DFT results

Formula & Symmetry & System & Method & Remark & Result \\
\hline
Sc$_{4}$Ga$_{2}$O & I4/mmm, no. 139 & (100)-oriented surface, d$_{slab}$ = 8.4 Å & r2SCAN & - & mean NN distance 2.407 angstrom; slab thickness d between the centres of the outermost atoms 6.514 angstrom; shortest interatomic contact 2.092 angstrom \\
D019 Ti3In & P63/mmc & (10-10) surface, 5.1 Å film & r2SCAN & - & mean NN distance 2.714 angstrom; slab thickness d between the centres of the outermost atoms 3.635 angstrom; shortest interatomic contact 2.637 angstrom \\
MgLaIrSi$_{2}$ & I-4m2, no. 119 & (100)-oriented surface, d$_{slab}$ = 8.2 Å & r2SCAN & - & mean NN distance 2.580 angstrom; slab thickness d between the centres of the outermost atoms 6.572 angstrom; shortest interatomic contact 2.392 angstrom \\
ZrTiSi & I4/mmm, no. 139 & (001)-oriented surface, d$_{slab}$ = 7.3 Å & r2SCAN & - & mean NN distance 2.698 angstrom; slab thickness d between the centres of the outermost atoms 4.984 angstrom; shortest interatomic contact 2.672 angstrom \\
Ti$_{4}$CrGe$_{3}$ & I4/mcm, no. 140 & (101)-oriented surface, d$_{slab}$ = 11.0 Å & PBEsol & doubtful & mean NN distance 2.519 angstrom; slab thickness d between the centres of the outermost atoms 9.796 angstrom; shortest interatomic contact 2.260 angstrom \\
Sn2S3Se & C2/m & sheet, 1 layer & HSE06+D3 & - & mean NN distance 2.579 angstrom; height difference Δz between the highest and lowest atoms 3.322 angstrom; lattice constant a 3.691 angstrom; length of lattice vector b 12.76 angstrom \\
Rb$_{2}$YScS$_{4}$ & P-3m1, no. 164 & (11-20)-oriented surface, d$_{slab}$ = 7.8 Å & HSE06 & - & mean NN distance 2.713 angstrom; slab thickness d between the centres of the outermost atoms 6.941 angstrom; shortest interatomic contact 2.427 angstrom \\
CsAu$_{2}$P & Cmcm, no. 63 & (110)-oriented surface, d$_{slab}$ = 8.7 Å & HSE06 & - & mean NN distance 2.652 angstrom; slab thickness d between the centres of the outermost atoms 7.845 angstrom; shortest interatomic contact 2.278 angstrom \\
ferrous pyrophosphate & - & slab model of the (010) surface, thickness of about 12 Å, with substitution of the outermost Fe by Sn & PBEsol & - & mean NN distance 1.641 angstrom; height difference Δz between the highest and lowest atoms 11.53 angstrom; distance from a substituted site to the nearest host atom in the film 2.233 angstrom \\
Ti$_{2}$PBi & P6$_{3}$/mmc, no. 194 & (11-20)-oriented surface, d$_{slab}$ = 5.4 Å & r2SCAN & - & mean NN distance 2.466 angstrom; slab thickness d between the centres of the outermost atoms 4.417 angstrom; shortest interatomic contact 2.324 angstrom \\
BaAgSF & P4/nmm, no. 129 & (100)-oriented surface, d$_{slab}$ = 16.8 Å & HSE06 & - & mean NN distance 2.589 angstrom; slab thickness d between the centres of the outermost atoms 15.17 angstrom; shortest interatomic contact 2.440 angstrom \\
NbW4S5Se5 & Cm & sheet, 1 layer & r2SCAN+D3(BJ) & - & mean NN distance 2.444 angstrom; height difference Δz between the highest and lowest atoms 3.610 angstrom; lattice constant a 3.276 angstrom; length of lattice vector b 28.35 angstrom \\